Calculated properties

InSc3BN5 (I4mm) by DFT (PBEsol) -> mass density 4.995 g/cm³, mean nearest-neighbour distance 1.917 Å, a 3.221 Å, unit-cell edge length c 21.18 Å, mean B-site bond distance (CN = 6) 2.033 Å
B4P2AsSb (Cm) by DFT (PBEsol) -> mass density 4.636 g/cm³, mean nearest-neighbour distance 1.998 Å, a 11.18 Å, lattice constant b 3.364 Å, unit-cell edge length c 5.839 Å, cell angle beta (conventional cell) 99.96 degrees
Ga5InAsSb5 (Pmm2) by DFT (PBEsol) -> mass density 5.584 g/cm³, mean nearest-neighbour distance 2.624 Å, a 4.312 Å, lattice constant b 4.313 Å, unit-cell edge length c 18.34 Å, mean As-site bond distance (CN = 4) 2.532 Å
TlHgGd (P63/mmc) by DFT (PBE) -> mass density 11.74 g/cm³, mean nearest-neighbour distance 3.091 Å, a 5.062 Å, unit-cell edge length c 7.171 Å, mean Tl-site bond distance (CN = 3) 2.922 Å